DFT results

SiH3N(CH3)2* → N(CH3)2* + SiH3* on the (100) face of CoSi, Co/Si-terminated, with 2.6 acac nm⁻² preadsorbed, 1.56 nm² cell, acac: acetylacetonate; rev-vdW-DF2 (remark: this method missed its lab check on clean surfaces' barriers; only an estimate, as no saddle converged; it binds differently on the clean surface; the clean surface's cell may differ in width); transition-state destabilization relative to the clean surface, both energies referenced to the gas (positive = less stable) 2.13 eV
reaction Rh(cod)(Cp)* → Rh(cyclo[CCHCHCHCH])(cod)* + H* on Rh(111) precovered with 7.6 O per nm², 1.57 nm² cell, cod: 1,5-cyclooctadiene; rev-vdW-DF2 (remark: this method missed its lab check on clean surfaces' barriers; the layer has a lower arrangement that the search missed; the layer rearranges into a higher form than its reference, and a lower one may exist; the search may have missed a lower arrangement of the layer); transition-state destabilization relative to the clean surface, both energies referenced to the gas (positive = less stable) 0.24 eV
the reaction CoCl2* → CoCl* + Cl* on Al/Co-terminated CoAl(110) precovered with 17.6 Co per nm², 0.91 nm² cell; RPBE//rev-vdW-DF2 (remark: the barrier may be too high, as the path starts above the reactants' lowest state; may include the slab's own magnetism; the clean surface's value is doubtful); transition-state destabilization relative to the clean surface, both energies referenced to the gas (positive = less stable) 0.00 eV
surface step CH3OH* → CH3* + OH* on Ru (10-15) precovered by 1.8 (Cp) per nm², slab area 1.69 × 10⁻¹⁴ cm² per cell; r2SCAN+rVV10//rev-vdW-DF2 (remark: the same calculation in rev-vdW-DF2 missed its lab check on clean surfaces' barriers; the clean surface was searched harder than the layer; the clean surface's cell may differ in width); transition-state destabilization relative to the clean surface, both energies referenced to the gas (positive = less stable) 0.53 eV
decomposition of surface-bound IrH(CO)4 to surface-bound Ir(CO)4 and H on Ir(111) with 5.8 coadsorbed NH per nm², slab area 1.03 × 10⁻¹⁴ cm² per cell; optB88-vdW//rev-vdW-DF2 (remark: the same calculation in rev-vdW-DF2 missed its lab check on clean surfaces' barriers; the layer rearranges into a higher form than its reference, and a lower one may exist; the clean surface's value is doubtful); transition-state destabilization relative to the clean surface, both energies referenced to the gas (positive = less stable) 0.59 eV
the reaction SiHCl3* → SiCl3* + H* on Ni/Si-terminated NiSi(111) precovered with 0.6 iPr-dad per nm², 1.54 nm² cell, iPr-dad: 1,4-diisopropyl-1,4-diazabutadiene; RPBE//rev-vdW-DF2 (remark: the clean surface's cell may differ in width); transition-state destabilization relative to the clean surface, both energies referenced to the gas (positive = less stable) -0.09 eV
the reaction MoO2Br2* + Zn* → MoO2Br* + ZnBr* on Mo(110) precovered with 14.3 Zn per nm², 1.12 nm² cell; optB88-vdW//rev-vdW-DF2 (remark: the same calculation in rev-vdW-DF2 missed its lab check on clean surfaces' barriers; the clean surface's value is doubtful; the top lies below the separated reactants or products); transition-state destabilization relative to the clean surface, both energies referenced to the gas (positive = less stable) 3.32 eV